DFT results

A pair made of a native O interstitial and an Al-on-Ga substitution in IGZO (No. 10) (ordered cation sublattice, most stable configuration taken separately for each charge state) was studied in HSE06 (remark: not checked against measurements), where its relaxation volume ΔV<sub>rel</sub> of the 0 charge state equals 6.6 Å3, its slope of the defect formation energy versus biaxial strain in the (001) plane (tensile positive) for charge state 0 equals -8 meV/% and its formation energy change per unit tensile strain under [100] uniaxial stress, defect charge 0 equals -26 meV/%.
A native Ti interstitial in titanium disilicide (No. 70) (axes labelled so that c > b > a) was studied in r2SCAN (remark: a host atom left its site as it relaxed), where its defect relaxation volume (192-site supercell) equals 23.2 Å3, its shortest defect–Si distance equals 2.41 Å and its Q<sub>Bader</sub>(Ti), defect atom equals 0.92 e.
Interstitial Ti in monoclinic HfO2 (P21/c) (in its lowest form at each charge) was studied in HSE06 (remark: the spin is unsure; not checked against measurements), where its relaxation volume in charge state +2 with the Fermi level at the valence band maximum equals 6.9 Å3, its relaxation volume for q = +2, E<sub>F</sub> at the CBM equals 7.0 Å3, its gradient of formation energy against tensile biaxial strain, (001) plane, charge +2, p-type limit (E<sub>F</sub> at VBM) equals -114 meV/% and its dE_f/dε (uniaxial stress ∥ [100], tensile ε > 0, q = +2, E<sub>F</sub> = E<sub>VBM</sub>) equals 52 meV/%.
Within HSE06, Fe on Si's site in 4H-SiC (P63mc) (in its lowest form at each charge) (remark: not checked against measurements) is found to have a relaxation volume ΔV<sub>rel</sub> of the 0 charge state of 3.3 Å3, a slope of the defect formation energy versus biaxial strain in the (001) plane (tensile positive) for charge state 0 of -53 meV/%, a strain sensitivity of the defect formation energy under [100] uniaxial tensile stress, signed minimum over orientations (q = 0) of -46 meV/% and a strain derivative of the defect formation energy for uniaxial stress along [100] (tensile strain positive), charge state 0, maximum over defect orientations of 29 meV/%.
An interstitial F atom in zincblende SiGe (alloy with ordered site occupancies, energetically preferred defect structure taken separately for each charge) was studied in HSE06 (remark: the same atoms are lower as another defect; not checked against measurements), where its relaxation volume in charge state +1 with the Fermi level at the valence band maximum equals 16.2 Å3, its relaxation volume for q = +1, E<sub>F</sub> at the CBM equals 13.4 Å3, its gradient of formation energy against tensile biaxial strain, (001) plane, charge +1, p-type limit (E<sub>F</sub> at VBM) equals -111 meV/%, its strain derivative of the defect formation energy for uniaxial stress along [110] (tensile strain positive), charge state +1, E<sub>F</sub> at the VBM, minimum over defect orientations equals -98 meV/% and its strain coefficient of the formation energy (tension positive) for uniaxial loading along [110] with free lateral relaxation, most positive over orientations, charge +1, Fermi level at E<sub>V</sub> equals -9 meV/%.
Within DD-r²SCAN, a pair made of an interstitial H atom and a Ti-on-Al substitution in aluminum nitride (most stable configuration of each charge state) (remark: not checked against measurements) is found to have a relaxation volume ΔV<sub>rel</sub> of the 0 charge state of 5.6 Å3, a slope of the defect formation energy versus biaxial strain in the (001) plane (tensile positive) for charge state 0 of -99 meV/%, a strain sensitivity of the defect formation energy under [100] uniaxial tensile stress, signed minimum over orientations (q = 0) of -39 meV/% and a strain derivative of the defect formation energy for uniaxial stress along [100] (tensile strain positive), charge state 0, maximum over defect orientations of -27 meV/%.
Within PBEsol, a substitutional Ga dopant in aluminum (remark: this method missed its lab check) is found to have a relaxation volume of 0.7 Å3, a slope of the defect formation energy versus biaxial strain in the (111) plane (tensile positive) of -4 meV/% and a formation energy change per unit tensile strain under [100] uniaxial stress of -1 meV/%.
Within HSE06, interstitial Ge in α-Al2O3 (R-3c) (in the lowest form on its migration path) (remark: not checked against measurements) is found to have a relaxation volume ΔV<sub>rel</sub> of the 0 charge state of 30.6 Å3.